Calculations on In6AlGaP2Sb6 [Imm2] with MS2 (remark: doubtful: it includes the strain energy of another functional's geometry) yield a ΔH_mix relative to In3GaPSb3 (Amm2) and In3AlPSb3 (Amm2) of 0.320 meV atom⁻¹.